compound  space group  theory  atomic volume [Å^3/atom]
calcium nickel cobalt oxide CaNiCo₂O₆  P6₃/m, No. 176  r2SCAN meta-GGA  11.2